| Compound | Symmetry | Theory | Result |
|---|---|---|---|
| SnGe3STe3 | Pm | DFT (PBEsol) | formation enthalpy -0.15 eV per atom |
| Zn2CdCu3S6 | P3m1 | hybrid DFT (HSE06) | computed bandgap energy 0.00 eV |